Q: What does LAK on r2SCAN geometries give for an O atom (bonded to 3 In; 3.41 Å from the defect) at an O vacancy with one H 2.1 Å away (charge -1; as H on metal; the missing O was bonded to 3 In and 1 Zn; the metals nearest to the vacant site are In at 1.6 Å, In at 1.8 Å, Zn at 2.4 Å, In at 2.8 Å and In at 3.5 Å) in amorphous 10:1:1 indium-gallium-zinc oxide (remark: such values missed their lab check; a learned potential made the glass; it may ionize in a larger cell; metals trap two of the electrons, and in HSE06 such forms are almost never as stable as charge +1; the sign means little, as η is near 1)?
A: The ¹⁷O C_Q is 5.46 MHz.

Task: estimate the r2SCAN result for an O atom (bonded to 2 In and 1 Ga at 1.90 to 2.11 Å) in amorphous In-Ga mixed oxide with a molar In-to-Ga ratio of 2:1 (melt-quench model no. 6, without defects) (remark: such values missed their lab check; a learned potential made the glass).
Answer: ¹⁷O C_Q 3.89 MHz and EFG asymmetry parameter η 0.46

Task: estimate the LAK on r2SCAN geometries result for an O atom (bonded to 2 Ga and 2 Zn; 3.68 Å from the defect) at interstitial H (charge -1; as a hydroxyl; nearest metals Ga at 2.3 Å, Zn at 2.4 Å, Ga at 2.5 Å, Ga at 2.5 Å and Zn at 2.7 Å) in amorphous Ga-Zn mixed oxide with a molar Ga-to-Zn ratio of 2:1 (remark: such values missed their lab check; a learned potential made the glass; metals trap two of the electrons; includes a lasting rearrangement of the glass).
Answer: ¹⁷O C_Q 2.78 MHz

Task: estimate the HSE06 on r2SCAN geometries result for an O atom (bonded to 1 In and 2 Ga; to 2 In and 2 Ga without the defect; 3.87 Å from the defect) at an O vacancy holding two H (charge +2; as one H on metal and a hydroxyl; the missing O was bonded to 3 In and 1 Ga; nearest metals In at 2.0 Å, In at 2.2 Å, Ga at 2.4 Å, In at 2.8 Å and In at 3.8 Å) in amorphous In-Ga mixed oxide with a molar In-to-Ga ratio of 1:1 (remark: such values missed their lab check; a learned potential made the glass).
Answer: ¹⁷O C_Q 5.51 MHz

Q: What does HSE06 on r2SCAN geometries give for an O atom (bonded to 2 In, 1 Ga and 1 Zn; 3.98 Å from the defect) at an O vacancy holding one H (charge +1; as H on metal; the missing O was bonded to 1 In and 2 Ga; nearest metals Ga at 1.7 Å, Ga at 2.2 Å, In at 2.3 Å, In at 3.0 Å and Zn at 3.4 Å) in amorphous 2:1:1 indium-gallium-zinc oxide (remark: such values missed their lab check; a learned potential made the glass)?
A: The ¹⁷O C_Q is -3.62 MHz.

Task: estimate the HSE06 on r2SCAN geometries result for an O atom (bonded to 3 In and 1 Zn; 2.66 Å from the defect) at an O vacancy with one H 2.3 Å away (charge -1; as H on metal; the missing O was bonded to 2 In and 2 Ga; the metals nearest to the vacant site are In at 1.8 Å, Ga at 2.2 Å, In at 2.4 Å, Ga at 2.4 Å and In at 2.8 Å) in amorphous 3:2:1 indium-gallium-zinc oxide (remark: such values missed their lab check; a learned potential made the glass; metals trap two of the electrons, and in HSE06 such forms are almost never as stable as charge +1).
Answer: ¹⁷O C_Q 3.01 MHz

Q: What does LAK on r2SCAN geometries give for an O atom (bonded to 1 Ga and 3 Zn; 3.56 Å from the defect) at an O vacancy with one H 4.0 Å away (charge -1; as H on metal; the missing O was bonded to 1 Ga and 2 Zn; the metals nearest to the vacant site are Zn at 1.4 Å, Zn at 1.7 Å, Ga at 2.1 Å, Ga at 3.1 Å and Zn at 3.2 Å) in amorphous Ga-Zn oxide (Ga:Zn = 1:2) (remark: such values missed their lab check; a learned potential made the glass; metals trap two of the electrons, and in HSE06 such forms are almost never as stable as charge +1)?
A: The ¹⁷O C_Q is 2.80 MHz.

Q: What does HSE06 on r2SCAN geometries give for an O atom (bonded to 3 Ga; 3.38 Å from the defect) at an O vacancy (charge +2; the missing O was bonded to 3 Ga; nearest metals Ga at 1.8 Å, Ga at 2.1 Å, Ga at 2.8 Å, In at 3.1 Å and Ga at 3.5 Å) in amorphous In-Ga mixed oxide with a molar In-to-Ga ratio of 1:2 (remark: such values missed their lab check; a learned potential made the glass)?
A: The ¹⁷O C_Q is 6.38 MHz.

Q: What does LAK on r2SCAN geometries give for an O atom (bonded to 2 In and 2 Zn; 2.86 Å from the defect) at an O vacancy holding two H (charge 0; as two H on metals; the missing O was bonded to 1 In and 3 Zn; nearest metals Zn at 1.9 Å, Zn at 2.0 Å, In at 2.1 Å, Zn at 2.7 Å and Zn at 2.9 Å) in amorphous In-Zn mixed oxide with a molar In-to-Zn ratio of 1:2 (remark: such values missed their lab check; a learned potential made the glass)?
A: The ¹⁷O C_Q is 1.95 MHz.

Q: What does r2SCAN give for an O atom (bonded to 2 In and 1 Ga at 1.92 to 2.11 Å) in amorphous 2:1:3 indium-gallium-zinc oxide (melt-quench model no. 7, without defects) (remark: such values missed their lab check; a learned potential made the glass)?
A: The ¹⁷O C_Q is 6.05 MHz and the EFG asymmetry parameter η is 0.36.

Q: What does LAK on r2SCAN geometries give for an O atom (neighbours Ga at 1.86 Å (which has 4 O), Ga at 1.86 Å (5 O), Zn at 2.21 Å (4 O), Zn at 2.27 Å (5 O); 2.61 Å from the defect) at an O vacancy (charge +2; the missing O was bonded to 2 Ga and 1 Zn; nearest metals Zn at 1.5 Å, Ga at 2.1 Å, Ga at 2.9 Å, Zn at 3.1 Å and Ga at 3.3 Å) in amorphous Ga-Zn oxide (Ga:Zn = 1:1) (remark: such values missed their lab check; a learned potential made the glass; includes a lasting rearrangement of the glass; the sign means little, as η is near 1)?
A: The ¹⁷O C_Q is 3.48 MHz and the EFG asymmetry parameter η is 0.95.

Q: What does r2SCAN give for an O atom (bonded to 4 In; 3.28 Å from the defect) at an O vacancy holding one H (charge +1; as H on metal; the missing O was bonded to 4 In; nearest metals In at 2.2 Å, In at 2.3 Å, In at 2.3 Å, In at 2.4 Å and In at 3.6 Å) in amorphous In-Ga mixed oxide with a molar In-to-Ga ratio of 3:1 (remark: such values missed their lab check; a learned potential made the glass)?
A: The ¹⁷O C_Q is -2.85 MHz and the EFG asymmetry parameter η is 0.62.

Task: estimate the LAK on r2SCAN geometries result for an O atom (bonded to 3 Ga; 2.75 Å from the defect) at interstitial H (charge -1; as H on metal; nearest metals Ga at 1.5 Å, Ga at 2.2 Å, Ga at 2.6 Å, Ga at 3.2 Å and Ga at 3.3 Å) in amorphous In-Ga mixed oxide with a molar In-to-Ga ratio of 1:5 (remark: such values missed their lab check; a learned potential made the glass; usually not the lowest form at this charge).
Answer: ¹⁷O C_Q 2.79 MHz

Q: What does HSE06 on r2SCAN geometries give for an O atom (bonded to 3 Ga; 3.47 Å from the defect) at interstitial H (charge -1; as a hydroxyl; nearest metals Ga at 2.3 Å, Ga at 2.5 Å, Ga at 2.6 Å, Zn at 2.7 Å and Ga at 2.9 Å) in amorphous Ga-Zn mixed oxide with a molar Ga-to-Zn ratio of 5:1 (remark: such values missed their lab check; a learned potential made the glass; metals trap two of the electrons)?
A: The ¹⁷O C_Q is 5.37 MHz.

Task: estimate the HSE06 on r2SCAN geometries result for an O atom (bonded to 2 In and 2 Zn; 3.31 Å from the defect) at an O vacancy (charge 0; the missing O was bonded to 2 In and 2 Zn; nearest metals In at 1.6 Å, Zn at 1.9 Å, In at 2.2 Å, Zn at 2.7 Å and In at 3.8 Å) in amorphous In-Zn mixed oxide with a molar In-to-Zn ratio of 5:1 (remark: such values missed their lab check; a learned potential made the glass; it may ionize in a larger cell).
Answer: ¹⁷O C_Q 1.35 MHz

Q: What does HSE06 on r2SCAN geometries give for an O atom (bonded to 2 In, 1 Ga and 1 Zn; 3.98 Å from the defect) at interstitial H (charge -1; as H on metal; nearest metals Zn at 1.9 Å, In at 1.9 Å, Zn at 2.2 Å, Zn at 2.5 Å and Zn at 3.2 Å) in amorphous 1:1:4 indium-gallium-zinc oxide (remark: such values missed their lab check; a learned potential made the glass; usually not the lowest form at this charge; includes a lasting rearrangement of the glass)?
A: The ¹⁷O C_Q is -2.47 MHz.

Task: estimate the HSE06 on r2SCAN geometries result for an O atom (bonded to 4 Zn; 2.96 Å from the defect) at interstitial H (charge -1; as H on metal; nearest metals Zn at 1.5 Å, Zn at 2.0 Å, Zn at 2.7 Å, Zn at 2.8 Å and Zn at 3.0 Å) in amorphous Ga-Zn mixed oxide with a molar Ga-to-Zn ratio of 1:5 (remark: such values missed their lab check; a learned potential made the glass; usually not the lowest form at this charge; the sign means little, as η is near 1).
Answer: ¹⁷O C_Q -1.36 MHz

Q: What does LAK on r2SCAN geometries give for an O atom (bonded to 3 In; 3.53 Å from the defect) at an O vacancy holding one H (charge +1; as H on metal; the missing O was bonded to 2 In and 2 Zn; nearest metals Zn at 1.5 Å, In at 2.2 Å, In at 2.3 Å, Zn at 2.3 Å and Zn at 3.4 Å) in amorphous 3:1:1 indium-gallium-zinc oxide (remark: such values missed their lab check; a learned potential made the glass)?
A: The ¹⁷O C_Q is 4.62 MHz.

Q: What does LAK on r2SCAN geometries give for an O atom (bonded to 2 Ga and 1 Zn; 3.55 Å from the defect) at an O vacancy with one H 2.5 Å away (charge -1; as H on metal; the missing O was bonded to 1 In and 2 Zn; the metals nearest to the vacant site are Zn at 1.2 Å, In at 1.9 Å, Zn at 2.8 Å, Ga at 3.1 Å and Ga at 3.4 Å) in underdense amorphous InGaZnO₄ of density 5.24 g/cm³ (remark: such values missed their lab check; a learned potential made the glass; metals trap two of the electrons, and in HSE06 such forms are almost never as stable as charge +1)?
A: The ¹⁷O C_Q is 5.43 MHz.

Q: What does HSE06 on r2SCAN geometries give for an O atom (bonded to 4 In; 2.96 Å from the defect) at interstitial H (charge +1; as a hydroxyl; nearest metals Zn at 2.5 Å, In at 2.6 Å, In at 2.6 Å, In at 2.7 Å and In at 3.1 Å) in amorphous In-Zn oxide (In:Zn = 1:1) (remark: such values missed their lab check; a learned potential made the glass; includes a lasting rearrangement of the glass)?
A: The ¹⁷O C_Q is 1.91 MHz.

Task: estimate the HSE06 on r2SCAN geometries result for an O atom (bonded to 1 In and 2 Zn; 3.13 Å from the defect) at interstitial H (charge -1; as H on metal; nearest metals Ga at 1.6 Å, Ga at 2.7 Å, Ga at 2.9 Å, Zn at 3.2 Å and Zn at 3.4 Å) in amorphous 1:2:1 indium-gallium-zinc oxide (remark: such values missed their lab check; a learned potential made the glass; usually not the lowest form at this charge).
Answer: ¹⁷O C_Q 5.63 MHz

Q: What does r2SCAN give for an O atom (bonded to 2 In and 1 Zn at 1.94 to 2.19 Å) in amorphous 5:1:6 indium-gallium-zinc oxide (melt-quench model no. 5, without defects) (remark: such values missed their lab check; a learned potential made the glass)?
A: The ¹⁷O C_Q is 4.22 MHz and the EFG asymmetry parameter η is 0.54.

Q: What does LAK on r2SCAN geometries give for an O atom (bonded to 1 In and 3 Zn; 3.19 Å from the defect) at an O vacancy (charge 0; the missing O was bonded to 2 In and 2 Zn; nearest metals Zn at 1.8 Å, In at 2.2 Å, In at 2.2 Å, Zn at 2.4 Å and Zn at 3.1 Å) in amorphous In-Zn mixed oxide with a molar In-to-Zn ratio of 1:3 (remark: such values missed their lab check; a learned potential made the glass; it may ionize in a larger cell; the sign means little, as η is near 1)?
A: The ¹⁷O C_Q is -1.82 MHz.

Q: What does LAK on r2SCAN geometries give for an O atom (bonded to 3 Ga; 3.06 Å from the defect) at an O vacancy (charge 0; the missing O was bonded to 3 In and 1 Ga; nearest metals Ga at 1.6 Å, In at 1.8 Å, In at 2.6 Å, In at 2.7 Å and Ga at 3.2 Å) in amorphous 1:4:1 indium-gallium-zinc oxide (remark: such values missed their lab check; a learned potential made the glass)?
A: The ¹⁷O C_Q is 4.64 MHz.

Q: What does r2SCAN give for an O atom (bonded to 1 Ga and 2 Zn; 3.36 Å from the defect) at an O vacancy holding one H (charge +1; as H on metal; the missing O was bonded to 4 Zn; nearest metals Zn at 1.8 Å, Zn at 2.1 Å, Zn at 2.7 Å, Zn at 2.8 Å and Ga at 3.5 Å) in amorphous 1:3:6 indium-gallium-zinc oxide (remark: such values missed their lab check; a learned potential made the glass)?
A: The ¹⁷O C_Q is 5.11 MHz and the EFG asymmetry parameter η is 0.24.

Task: estimate the r2SCAN result for an O atom (bonded to 1 In and 3 Zn; 3.27 Å from the defect) at interstitial H (charge +1; as a hydroxyl; nearest metals Zn at 2.4 Å, Zn at 2.6 Å, Zn at 2.8 Å, Ga at 2.9 Å and In at 3.0 Å) in amorphous In-Ga-Zn oxide (In:Ga:Zn = 1:1:2) (remark: such values missed their lab check; a learned potential made the glass; includes a lasting rearrangement of the glass).
Answer: ¹⁷O C_Q -1.17 MHz and EFG asymmetry parameter η 0.25

Q: What does HSE06 on r2SCAN geometries give for an O atom (bonded to 2 In and 1 Ga; to 2 In, 1 Ga and 1 Zn without the defect; 1.78 Å from the defect) at interstitial H (charge -1; as a hydroxyl; nearest metals Zn at 2.4 Å, Ga at 2.6 Å, In at 2.7 Å, In at 2.8 Å and Ga at 3.0 Å) in amorphous 2:3:1 indium-gallium-zinc oxide (remark: such values missed their lab check; a learned potential made the glass; it may ionize in a larger cell; metals trap two of the electrons, and in HSE06 such forms are almost never as stable as charge +1)?
A: The ¹⁷O C_Q is 4.19 MHz.

Q: What does LAK on r2SCAN geometries give for an O atom (bonded to 1 In, 1 Ga and 2 Zn; 3.26 Å from the defect) at an O vacancy (charge +2; the missing O was bonded to 2 Ga and 1 Zn; nearest metals Ga at 1.9 Å, Zn at 2.1 Å, Ga at 2.6 Å, Ga at 3.2 Å and Zn at 3.3 Å) in amorphous 1:3:2 indium-gallium-zinc oxide (remark: such values missed their lab check; a learned potential made the glass)?
A: The ¹⁷O C_Q is 3.51 MHz.

Q: What does LAK on r2SCAN geometries give for an O atom (bonded to 4 Zn; 3.57 Å from the defect) at an O vacancy holding one H (charge -1; as H on metal; the missing O was bonded to 4 Zn; nearest metals Zn at 1.7 Å, Zn at 1.8 Å, Zn at 1.9 Å, Zn at 2.1 Å and Zn at 3.2 Å) in amorphous In-Zn mixed oxide with a molar In-to-Zn ratio of 1:5 (remark: such values missed their lab check; a learned potential made the glass; it may ionize in a larger cell; metals trap two of the electrons, and in HSE06 such forms are almost never as stable as charge +1)?
A: The ¹⁷O C_Q is -1.54 MHz.